According to r²SCAN, a neutral nickel antisite on the zinc site (6-fold site) in Zn2Ni3O8 [P63mc, No. 186] (26-atom cell, μ_i = μ_i(pure element)) has an energy of formation of 0.36 eV.
According to HSE06, a (100)-oriented film of BiMgK (approximately 7 Å thick, indexed in the ordered unit cell, with Hg on the outermost K sites) has a calculated band gap of 0.00 eV.
At the PBEsol level, a neutral missing tellurium atom in CdPbSeTe [R3m, No. 160] ((0001) biaxial strain ε = +3% (indexed on the ordered crystal's axes), 28 atoms per cell) shows a mean outward relaxation of the nearest neighbours around the defect of -0.133 Å and a maximum host-atom displacement Δr_max of 0.514 Å.
According to PET-MAD-S 1.6 (machine-learned potential), GaIn4P2Sb3 [Cm, No. 8] has a volume of 29.7 Å³ per atom.
According to vdW-DF-cx, a nanosheet of brucite H2MgO2 [P-3m1, No. 164] (2 monolayers) has an IP of 4.48 eV.
According to LDA, the (0001) surface of ilmenite-type lithium niobate [R-3, No. 148] (18.5 Å thick layer) has a γ_surf of 0.38 J/m².
At the r2SCAN+rVV10 level, a nanosheet of ordered WS1.5Se0.5 [Pm, No. 6] (2 monolayers) (remark: doubtful) shows an electron affinity (EA) of 3.73 eV.
In the lab, KF (Fm-3m) shows a = 5.35 Å (rock-salt, 298 K) and a density of 2.524 g/cm³ (halite type, X-ray density). At the PBEsol level, potassium fluoride [Fm-3m, No. 225] shows an a-axis length of 5.291 Å, a ρ of 2.605 g/cc, an average distance from each atom to its closest neighbor of 2.645 Å and a separation of the closest pair of atoms of 2.645 Å.
According to PBEsol, W substituting for Nb in Ta2NbN3 [P-62m] (1 in 6) has an a-axis length of 5.182 Å, a c-axis length of 5.786 Å, a mean distance between the dopant and its 6 nearest neighbours of 2.133 Å and a per-atom volume change ΔV/V_0 of -0.325 %.
According to PBEsol, a neutral missing nitrogen atom (site 1 of 8) in ZrGe2Si3N8 [Pm, No. 6] (42-atom simulation cell) has a total magnetic moment per cell of 1 μB and a largest local spin magnetic moment μ_spin of 0.101 μB.
At the rigid-ion Morse (force field) level, the (100) surface of ZrGeO4 [I-4m2] (5.8 Å film) shows a γ_surf of 1.81 J/m².
Experiment gives CdS (phase not stated) an ionisation energy of 6.7 eV (single crystal, (110) face, 1x1 surface). According to HSE06, the (110) surface of zinc blende cadmium sulfide (18.7 Å thick layer) has an IP of 6.61 eV.